C substituting for N in V3AsN (Cmcm) (1 in 6) was studied in r²SCAN, where its a equals 3.138 Å, its b equals 10.02 Å, its lattice constant c equals 7.547 Å, its avg. dopant–NN distance (6 neighbors) equals 2.002 Å and its ΔV/V (per-atom volumes) equals 0.243 %.